First-principles data

formula & case & method & Ni-N separation at the saddle point for the dissociating bond [Å] & magnitude of the TS imaginary frequency with the slab atoms held fixed [cm⁻¹] & net atomic Bader charges summed over the adsorbate in the transition state [e] & ΔE$_{ZPE}$‡ for the forward reaction [eV] \\
\hline
the reaction Ni(Me-amd)* → Ni* + Me-amd* on Ni/Si-terminated NiSi(111) & Me-amd: N,N'-dimethylacetamidinate & rev-vdW-DF2 & 2.04 & 18 & -0.73 & -0.02 \\